Q: What does DFT (PBEsol) give for a Mg5LaY2(100) slab (space group I4/mmm) (10.6 Å thick film)?
A: The workfunction is 3.5 eV.

Q: What does r2SCAN meta-GGA give for a La2AuZnSi2(11-20) slab (space group P-6m2) (8.5 Å thick film)?
A: The workfunction is 3.6 eV.

Q: What does HSE06 hybrid DFT give for a Ta4AlSi(100) slab (space group I422) (6.2 Å thick film)?
A: The workfunction is 3.8 eV.

Q: What does DFT (PBEsol) give for a Ti6Ir5(010) slab (space group Cmmm) (12.7 Å thick film)?
A: The workfunction is 4.4 eV.

Task: estimate the DFT (PBEsol) result for the (11-20) surface of Ti4BiN2S (space group P-6m2) (4.8 Å film).
Answer: workfunction 3.8 eV

Task: estimate the WC result for a MgIn2(010) slab (space group Cm) (6.7 Å thick film).
Answer: workfunction 3.7 eV

Task: estimate the HSE06 hybrid DFT result for the (101) surface of Ti5MnRh4 (space group P4/mmm) (5.8 Å film).
Answer: workfunction 3.7 eV

Task: estimate the r2SCAN meta-GGA result for an Ag3ZnIn8(111) slab (space group Pm-3m) (11.3 Å thick film).
Answer: workfunction 4.1 eV

Task: estimate the DFT (PBEsol) result for the (101) surface of Mn2Al (space group I4/mmm) (10.5 Å film) (remark: doubtful).
Answer: workfunction 4.2 eV

Task: estimate the HSE06 hybrid DFT result for the (010) surface of Mg2ZnSi (space group Amm2) (7.8 Å film).
Answer: workfunction 4.1 eV

Q: What does r2SCAN meta-GGA give for the (100) surface of CaRu2C2 (space group I4/mmm) (7.5 Å film)?
A: The workfunction is 4.4 eV.

Task: estimate the r²SCAN+SOC result for the (10-10) surface of Ta4Nb5 (space group P-3m1) (12.0 Å film).
Answer: workfunction 3.8 eV